Calculated properties

## B<sub>6</sub>HfV<sub>2</sub> in P-31m, Al atom occupying a B lattice site (Al<sub>B</sub>), sublattice concentration 1/18
TM results
DOS near E<sub>F</sub> (about ±0.4 eV): 0.417 states/eV per atom

## La2SnGe2 in P4/mbm, neutral La-on-Sn antisite, 30-atom cell
r²SCAN+D3(BJ)-ATM results
DOS near E<sub>F</sub> (about ±0.4 eV): 0.497 states/eV per atom

## CGe<sub>7</sub> in Pm, Al atom occupying a Ge lattice site (Al<sub>Ge</sub>) (site 3 of 7), sublattice concentration 1/28
DFT-r2SCAN results
substitution energy E<sub>sub</sub>: -0.3 eV

## CuInSiO4 in Imma, Al substituting for Si, 1 in 6
DFT-r2SCAN results
total spin magnetic moment of the cell: 1 Bohr magnetons
highest spin moment of any atom: 0.243 Bohr magnetons